Calculations on wurtzite GaN with Gd on 4.17% of the cation sites (stress-free, one quasi-random Ga46Gd2N48 cell, single domain) with hybrid DFT (HSE06) (remark: the same calculation in r2SCAN+rVV10 missed its lab check) yield a d$_{33}$ of 3.2 pm/V, a d$_{31}$ of -1.6 pm/V, a d$_{15}$ of -3.3 pm/V and a d33,f (clamped film, along c) of 2.34 pm/V. With DFT (PBEsol), we obtain for (Sr, Ge)-codoped w-GaN with Sr on 16.7% and Ge on 16.7% of cation sites (zero stress, single Ga$_{32}$Sr$_8$Ge$_8$N$_{48}$ SQS, monodomain state) (remark: the same calculation in r2SCAN+rVV10 missed its lab check; linear only in small strains; functionals disagree widely) a d$_{33}$ of 0.2 pm/V and a d33,f (clamped film, along c) of -0.82 pm/V. With DFT (LDA), we obtain for Pca2₁ Hf$_{0.5}$Zr$_{0.5}$O$_2$ with 3.12% Y on cation sites and 1.56% H on anion sites (fully relaxed, one Zr$_{16}$Hf$_{15}$YO$_{63}$H special quasirandom structure (SQS), single-domain, x_1 along the long axis and x_3 along P, with P referenced to fluorite) (remark: not checked against measurements) a d$_{33}$ of -3.0 pm/V, a d$_{31}$ of -0.8 pm/V, a d$_{32}$ of -2.4 pm/V, a d$_{15}$ of -1.5 pm/V, a d$_{24}$ of 8.1 pm/V and a d33,f (clamped film, along c) of -4.16 pm/V. With DFT (PBEsol), we obtain for Hf$_{0.5}$Zr$_{0.5}$O$_2$ (polar orthorhombic, Pca2_1) with Al on 6.25% of cation sites and O-site vacancies of which 1.56% of O sites are compensating and 1.56% uncompensated (fully relaxed, one Hf$_{15}$Zr$_{15}$Al$_2$O$_{62}$ special quasirandom structure (SQS), single-domain, x_1 along the long axis and x_3 along P, with P referenced to fluorite) (remark: not checked against measurements) a d$_{33}$ of -2.7 pm/V, a d$_{31}$ of -4.5 pm/V, a d$_{32}$ of -1.3 pm/V, a d$_{15}$ of -8.3 pm/V, a d$_{24}$ of 13.1 pm/V and a d33,f (clamped film, along c) of -4.32 pm/V.